Computed values

crystal	space group	system	functional	remark	result
Ti₄AgIn₃	Fmmm	In-site Al (AlIn) (next to 4 Ag and 8 Ti), 1 of 12 replaced	DFT-PBEsol	-	substitutional energy -0.21 eV
1T-TiSSe	P3m1	-	PET-OMAD-S (machine-learned potential)	doubtful: it includes the strain energy of another functional's geometry	ΔE_f -1.26 eV per atom
Cs₈Rb₂KNaAs₄	Imm2	-	DFT-PBEsol	-	ΔE_f -0.30 eV per atom
Rb2K2CdP2	R-3m	Ba substituting for Rb, 1 in 8	DFT-HSE06	doubtful: the cells may be in different spin or electronic states, so their differences needn't come from the stated change	calculated widest band gap in the vicinity of the Fermi level 1.007 eV